Q: What does hybrid DFT (HSE06) give for oxygen vacancy near the a-Al₂O₃/a-InGaZnO₄ interface (2.0 Å into the amorphous Al2O3 from interface 1, at a site bonded to 2 Al + 1 In) (remark: one site in one model)?
A: The total spin magnetisation in charge state +1 is 1 μ_B, the min. Al-In distance across vacancy (charge state +1) is 3.26 Å and the largest atomic Hirshfeld spin population, on In, charge state +1 is 0.28 μ_B.

Task: estimate the hybrid DFT (HSE06) result for O vacancy with 2 added H atoms near the amorphous HfO₂/amorphous In₂O₃ interface (0.6 Å into the amorphous In2O3 from interface 1) (remark: one site in one model; the passivant doesn't stay bonded at the defect).
Answer: total spin magnetisation in charge state +3 1 μ_B and largest atomic Hirshfeld spin population, on In, charge state +3 0.27 μ_B

Q: What does hybrid DFT (HSE06) give for the •Si≡N3 defect near the interface of Si₃N₄ on polar-face Al₀.₂₅Ga₀.₇₅N (1.0 Å into the amorphous Si3N4 from interface 2, the N face, (000-1), of Al0.25Ga0.75N against Si3N4) (remark: one site in one model)?
A: The total spin magnetisation in charge state +1 is 0.00 μ_B, the shortest bond length of the Si atom, to N, charge state +1 is 1.722 Å and the intrinsic atomic orbital (IAO) partial charge of Si in charge state +1 is 1.46 e.

Task: estimate the hybrid DFT (HSE06) result for an O dangling bond (backed by one Si) near the interface of SiO2 on Si0.5Ge0.5(001) strained to Si (5.5 Å into the amorphous SiO2 from interface 1) (remark: one site in one model).
Answer: total spin magnetisation in charge state -1 0.00 μ_B, shortest bond length of the O atom, to Si, charge state -1 1.532 Å and intrinsic atomic orbital (IAO) partial charge of O in charge state -1 -1.06 e